Simulation summary

hybrid DFT (HSE06) run on Co₂PtAl₃ (110) (No. 123), 7.9 Å thick film finished: net moment = 0.39 μB per atom
DFT (r2SCAN) run on CaFeGe₂O₆ (No. 15) finished: net moment = 0.40 μB per atom
N12 run on Co₄Cu (101̄1) (No. 166), 8.5 Å thick film finished: net moment = 1.27 μB per atom
HSE12s run on HfZrV2Se8 (C2/m), sheet, 2 layers finished: net moment = 0.23 μB per atom